We ran HSE06 + transition-state theory with a kT/h prefactor on V_N defect in the interface region of Si3N4 on Si(001) (2.1 Å into the amorphous Si3N4 from interface 1, total charge +2, reaction: H in the N vacancy → the vacancy + H on a nearby anion) (remark: one path at one site in one model; more than one step, with one saddle converged; the products have a lower arrangement; not checked against measurements) and found that its log10 of the zero-point-corrected reverse rate per second (at 125 °C) is 3.9 and its log10 of the zero-point-corrected reverse rate per second (at 400 °C) is 7.8.

When Al at the Hf position (AlHf) in monoclinic HfO2 (net spin 2 μB at charge +1 and 1 μB at charge 0) is calculated with HISS (remark: the same atoms are lower as another defect; the host itself traps this carrier about as well; this method missed its lab check), the transition level above valence band (+1/0) is 0.96 eV and the transition level below conduction band (+1/0) is 5.61 eV.

When the gas-phase dissociative ionization e⁻ + Nb(SiH3)F4 → Nb(SiH3)F3⁺ + F + 2 e⁻ is calculated with B2GP-PLYP-D3(BJ)//ωB97X-D3(BJ) (remark: not checked against measurements; a ground state's spin is unsure), the thermochemical threshold energy at 0 K is 13.06 eV.

We ran r²SCAN+rVV10 on polar orthorhombic HfO2 (space group Pca2_1) with 3.12% of the cations replaced by Al and 1.56% of the anions replaced by F (stress-free, one quasi-random Hf31AlO63F cell, lowest unconstrained path found for polarization reversal in 32 formula units) and found that its volume per cation site (at the transition state) is 32.73 Å³ and its calculated band gap (at the transition state) is 4.9 eV.

When single Ni atom on suspended h-BN monolayer with a tetravacancy centred on one N whose 6 edge atoms are substituted by O (where it lands) is calculated with r²SCAN+rVV10, the Bader charge of Ni is 0.05 e, the Hirshfeld moment of Ni is 1.83 μB, the net spin moment is 2 μB and the shortest Ni-O distance is 2.13 Å.

When AsH3 on the 2×1 reconstructed Si(100) surface terminated by one H per dimer atom (coverage 0.85 per nm², intact) is calculated with ωB97M-V//r²SCAN+rVV10 (remark: not checked against measurements), the adsorption energy (negative if bound) is -0.24 eV.

When the reaction CH3CO* → CH3C* + O* on Rh(111) precovered with 6.0 CH3C per nm² (1.01 nm² cell) is calculated with harmonic transition-state theory on r²SCAN+rVV10//rev-vdW-DF2 (remark: the same calculation in rev-vdW-DF2 missed its lab check on clean surfaces' barriers; the slab's lower magnetic state isn't used), the log10 of the forward rate constant in s⁻¹ (200 °C) is -5.7, the log10 of the forward rate constant in s⁻¹ (300 °C) is -2.5, the log10 of the forward rate constant in s⁻¹ (400 °C) is -0.3 and the log10 of the backward rate constant in s⁻¹ (300 °C, per site at unit coverages) is -2.5.

We ran HSE06-D3(BJ)//r²SCAN+rVV10 on the reaction AsH3(g) → AsH2* + H* (dissociative adsorption) at the two atoms of one dimer (bare Ge and bare Ge) on clean 2×1 surface of pseudomorphic Ge0.875Sn0.125(001) with the Ge in-plane lattice parameter (in-plane strain −1.9%) (2.56 nm² cell) (remark: r2SCAN+rVV10 missed its lab check on barriers; one random arrangement of the alloy) and found that its activation barrier (from the adsorbed state) is 0.80 eV, its transition-state energy (relative to the separated reactants) is -0.13 eV and its reverse barrier is 1.66 eV.

When the reaction Mo(PhEt)2 → C16H19Mo* + H* (by C-H scission; Mo(PhEt)2 = bis(ethylbenzene)molybdenum) at a full inhibitor layer of ethanol (bound by EtOH → C2H5O* + ½ H2; 5.9 per nm²), less one molecule per cell, on bare Mo(110) (1.54 nm² cell, gas at 10 Pa) is calculated with transition-state theory on optB88-vdW//r²SCAN+rVV10 (remark: not checked against measurements; an unconfirmed saddle; the inhibitors move aside, over an unknown barrier; the reference layer relaxed to a lower form; with estimated vibrations), the Arrhenius activation energy of the reaction from the adsorbed state (250 °C) is 0.91 eV, the log10 of the rate constant of the reaction from the adsorbed state in s⁻¹ (250 °C) is 3.7, the log10 of the reverse rate constant in s⁻¹ (250 °C) is 2.3 and the log10 of the reaction probability per collision (250 °C) is -6.9.

When a freestanding (011)-oriented ZrO2 thin film 8 cation layers thick, cut from the ferroelectric orthorhombic Pca2_1 phase (polar axis c, with 2 × (OH⁻ added on the positive face and H⁺ added on the negative face) per 38 Å² cell) is calculated with r²SCAN on r²SCAN+rVV10 geometries (remark: not checked against measurements; includes the effect of the field from its faces' net charge), the excess energy per surface area (mean of both faces, relative to the crystal and free H2O at 0 K) is 0.977 J/m² and the energy relative to the bulk monoclinic (P21/c) phase and free H2O at 0 K is 338.5 meV per cation.

When an O atom (bonded to 1 In, 1 Ga and 2 Zn; 3.37 Å from the defect) at an O vacancy (charge +2; the missing O was bonded to 1 Ga and 2 Zn; nearest metals Ga at 2.5 Å, Zn at 2.8 Å, Zn at 2.9 Å, In at 3.0 Å and Ga at 3.7 Å) in underdense amorphous InGaZnO4 of density 4.75 g/cm³ is calculated with DFT-r2SCAN (remark: such values missed their lab check; a learned potential made the glass), the quadrupole coupling C_Q of ¹⁷O is 3.11 MHz and the field-gradient asymmetry η is 0.42.

We ran r²SCAN+rVV10 on wurtzite GaN alloyed with Sc at 20.8% of the cation sites (stress-free, one quasi-random Ga38Sc10N48 cell) and found that its effective coordination number of Ga is 4.0, its mean bond length of Ga is 1.953 Å, its effective coordination number of Sc is 4.0, its mean bond length of Sc is 2.073 Å, its effective coordination number of N is 3.9 and its mean bond length of N is 1.972 Å.

When the etch step (*O)2SiF2 + H2O(g) + H2O(g) → (*O)SiF2(OH) + *OH + H2O(g) (H2O breaking the Si-O back bond, with a second H2O as the proton's relay) on (0001)-oriented α-quartz (SiO2) with 9.7 × 10¹⁴ geminal surface hydroxyls per cm² (1.44 nm² cell) is calculated with r²SCAN+rVV10 (remark: not checked against measurements), the co-adsorption energy of both molecules before reaction (negative if bound) is -1.28 eV, the reaction energy (from the separated reactants to the separated products) is -0.07 eV, the reaction energy (from the separated reactants to the separated products, at the best site found) is -0.47 eV and the reaction energy (from the separated reactants to the adsorbed products, before desorption) is -0.73 eV.

We ran DFT-HSE06 on N at the As position (NAs) in zinc-blende AsIn in F-43m and found that its distance from the N atom to its nearest neighbour, In (charge 0) is 2.27 Å and its displacement of the N atom from the lattice site (charge 0) is 0.00 Å.

We ran r²SCAN+rVV10 on pseudomorphic Ni on Ta(110) (2 monolayers) and found that its work function is 4.15 eV, its shortest distance from the first layer to substrate Ta is 2.52 Å, its Bader charge per atom of the first layer is -0.45 e, its magnitude of the top layer's Hirshfeld spin moment per atom is 1.07 μB and its top layer's d-band centre relative to the Fermi level is -1.79 eV.

We ran one-shot HSE06 on r²SCAN+rVV10 orbitals and geometries on a freestanding (100)-oriented ZrO2 thin film 6 cation layers thick, cut from the ferroelectric orthorhombic Pca2_1 phase (polar axis c, 1×2 cell, bare, doped with 2 Y for Zr and 1 O vacancy per 51 Å² cell, dopants in the middle layers) (remark: not checked against measurements; the doped film is only metastable; the k-mesh can miss a band edge) and found that its ionisation energy (face with the higher vacuum level) is 8.35 eV, its ionisation energy (face with the lower vacuum level) is 8.01 eV, its electron affinity (face with the higher vacuum level) is 3.44 eV, its electron affinity (face with the lower vacuum level) is 3.10 eV and its calculated band gap (counting any surface states) is 4.9 eV.

When a Mo atom (in F4H2MoN; bonded to 4 F and N, and to N of the surface) of the adsorbed product of the step N-MoF5* + NH3 → N-MoF4(NH2)* + HF (earlier: MoF6 binds at N-H and loses F as HF) on (0001)-oriented β-Si3N4 with surface concentrations of 6.0 × 10¹⁴ NH2/cm² and 6.0 × 10¹⁴ NH/cm² (coverage 0.67 per nm²) is calculated with r²SCAN ΔSCF on r²SCAN+rVV10 geometries (remark: not checked against measurements; the product may have lower forms; less sure, as electrons probably drifted into a level that the hole pulls down; functionals disagree widely; less sure for a transition metal in a compound), the core-level Mo 3d5/2 binding-energy shift (relative to Mo bonded to 6 F in gaseous MoF6) is -7.92 eV and the final-state (screening) part of the Mo 3d5/2 shift (relative to Mo bonded to 6 F in gaseous MoF6) is -2.37 eV.

When wurtzite AlN with In on 16.7% of the cation sites, with the dopants filling adjacent basal planes in turn (stress-free, Al40In8N48 cell, uniform polarization reversal through the layered hexagonal structure) is calculated with r²SCAN+rVV10, the mean travel of the anions relative to the cations is 1.254 Å and the effective charge of an anion over its travel is -2.95 e.

When the reaction MoCl5 → MoCl4* + Cl* at a full inhibitor layer of isopropanol (bound by iPrOH + OH* → C3H7O* + H2O; 3.6 per nm²), less one molecule per cell, on a-Al2O3 with a surface OH coverage of 7.2 per nm² (1.11 nm² cell) is calculated with rev-vdW-DF2//r²SCAN+rVV10 (remark: not checked against measurements; from a constrained structure, not a true saddle; one patch of a glass that a learned potential made; other bonds change too; the slab has a lower form), the transition-state energy (relative to the separated reactants) is -1.04 eV and the shift of the transition-state energy by the inhibitor (inhibited less uninhibited surface, each at its best site) is 0.37 eV.

We ran LC-ωPBE-D3(BJ)/SMD//B3LYP-D4 on the aqueous-phase reaction between HCl and SiH2(SiH3)2 forming SiH2Cl(SiH3) and SiH4 (undissociated molecules at 1 mol/L in pure water, no explicit solvent) (remark: checked against only a few measurements) and found that its Gibbs energy of reaction at 25 °C is -70.9 kJ/mol.

When (001)-oriented polar orthorhombic ZrO2 (space group Pca2_1) between short-circuited (110)-oriented tungsten electrodes (6 cation planes thick, bcc W strained to fit the film, abrupt single-domain model, polarization counted from cubic fluorite) is calculated with r²SCAN+rVV10 (remark: this method missed its lab check; the film is so thin that its interfaces distort its middle; includes any change in the interface's bonding), the change in the electron barrier on polarization switching (pointing away from the electrode minus toward it) is -0.15 eV, the change in the electron barrier on polarization switching (pointing away from the electrode minus toward it, scaled to a thick film) is -0.14 eV and the effective screening length is -0.012 Å.

When the polar Pca2₁ phase of HfO2 with 3.12 cat.% Gd and 3.12 cat.% Ta (stress-free, one quasi-random Hf30GdTaO64 cell, uniform polarization reversal with the polar and spacer layers swapping roles) is calculated with HSE06 on r²SCAN+rVV10 geometries (remark: another path to the same state is lower; 4f levels left out), the calculated band gap (at the transition state) is 5.8 eV.

When the gas-phase dissociative electron attachment e⁻ + TiFCl → TiCl⁻ + F is calculated with CCSD(T)//ωB97X-D3(BJ) (remark: not checked against measurements), the thermochemical threshold energy at 0 K is 5.26 eV.

When Rh_6 cluster on the clean GaN(10-10) surface (unreacted with the surface) is calculated with HSE06+D3(BJ)//r²SCAN+rVV10 (remark: the same calculation in r2SCAN+rVV10 missed its lab check; a larger cell may hold a lower, longer shape; the flat form isn't level), the energy of the heaped or upright form less the flat-lying form is 0.24 eV.

When substitutional Co on Al sites at the Σ3 (111)[1-10] STGB in CsCl-structured NiAl (1.76 solute atoms per nm²) is calculated with DFT-r2SCAN (remark: not checked against measurements), the segregation energy from the same sort of site in bulk NiAl (negative if bound) (most stable site) is -0.07 eV.

When the reaction [C4H7O]* + Ru(tmm)(CO)3 → [C4H7O]Ru(tmm)(CO)2* + CO (Ru(tmm)(CO)3 = tricarbonyl(trimethylenemethane)ruthenium) at a full inhibitor layer of butanal (bound by butanal → C4H7O* + ½ H2; 3.8 per nm²), less one molecule per cell, on Ru(0001) (clean surface) (1.57 nm² cell, gas at 10 Pa) is calculated with transition-state theory on r²SCAN+rVV10 (remark: not checked against measurements; from a constrained structure, not a true saddle; the separated products may be too high; with estimated vibrations), the log10 of the net rate per site in s⁻¹, ignoring competing reactions (150 °C) is 3.9, the log10 of the net rate per site in s⁻¹, ignoring competing reactions (250 °C) is 3.4 and the log10 of the net rate per site in s⁻¹, ignoring competing reactions (350 °C) is 3.0.

We ran transition-state theory on ωB97M-V on the gas-phase reaction SeMe2 + NH3 → SeMe(NH2) + CH4 (remark: not checked against measurements; the program warned about an electronic state; the barrier from the reactants' complex may be much higher) and found that its log10 of the rate per molecule in s⁻¹ under 100 Pa of the co-reactant (200 °C) is -37.6, its log10 of the rate per molecule in s⁻¹ under 100 Pa of the co-reactant (300 °C) is -30.4 and its log10 of the rate per molecule in s⁻¹ under 100 Pa of the co-reactant (400 °C) is -25.4.

We ran r²SCAN+rVV10 on EtSH adsorbed on bare Ti(0001) (coverage 0.84 per nm², intact) (remark: the slab's magnetism is unchecked; the slab's magnetism is probably much exaggerated; at best metastable, as a reacted form is lower in r2SCAN+rVV10) and found that its deformation energy of the surface is 0.03 eV, its deformation energy of the adsorbate is 0.05 eV, its interaction energy of the deformed adsorbate and surface is -1.58 eV and its nonlocal dispersion term of the adsorption energy is -0.30 eV.

When interstitial N2 in an amorphous In–Ga–Zn oxide with atomic ratio In:Ga:Zn = 2:1:2 (at a site beside a void where it rests at charge 0 as an N2 molecule, with N bonded to Zn at 2.34 Å, and N bonded to no metal, Fermi level at the conduction band minimum, against N2 gas) is calculated with DFT-HSE06 (remark: a learned potential made the glass; not checked against measurements; without dispersion; one site in one model), the formation energy (charge 0) is 1.68 eV.

When Fe at an interstitial site (Fe_i) in 4H-CSi in P63mc (4H polytype, neutral, 2 unpaired electrons, 1e20 defects/cm³) is calculated with PBEsol (partly with r²SCAN force constants) + T-matrix and Boltzmann transport (remark: the same calculation in r2SCAN missed its lab check; leaves out scattering by the defect's spin or reorientation; from a small supercell, whose images affect the defect strongly; rough, as its distortion may be an artifact of one k-point), the mean phonon-defect scattering rate (2 THz) is 0.82 ns⁻¹, the mean phonon-defect scattering rate (3 THz) is 76 ns⁻¹, the mean phonon-defect scattering rate (4 THz) is 26 ns⁻¹, the mean phonon-defect scattering rate (6 THz) is 230 ns⁻¹, the mean phonon-defect scattering rate (8 THz) is 150 ns⁻¹ and the mean phonon-defect scattering rate (12 THz) is 120 ns⁻¹.

When Mo at an interstitial site (Mo_i) in zinc-blende GaP in F-43m (in the growth that favours it most, with chemical potentials relative to the elements of -0.47 eV for Mo) is calculated with r²SCAN with HSE06 band edges (remark: a lower state may be missing; not checked against measurements), the formation energy with Fermi level at valence band top (charge +2) is 2.70 eV, the formation energy with Fermi level at valence band top (charge +1) is 3.15 eV, the formation energy with Fermi level at valence band top (charge 0) is 4.11 eV, the formation energy with Fermi level at valence band top (charge -2) is 9.22 eV and the formation energy with Fermi level in mid gap is 4.11 eV.

We ran RPBE on rescaled r²SCAN geometries on a free-standing 0.48 nm diameter [100] nanowire of Pt-Al compound PtAl in P213 (6 atoms per repeat, as Al3Pt3, 300 K, current along the wire) (remark: not checked against measurements; partly reconstructed from the ideal cut) and found that its ballistic conductance (Fermi level shifted by -0.2 eV) is 2.90 G₀, its ballistic conductance (Fermi level shifted by -0.1 eV) is 2.99 G₀, its ballistic conductance (Fermi level shifted by +0.1 eV) is 3.05 G₀ and its ballistic conductance (Fermi level shifted by +0.2 eV) is 3.74 G₀.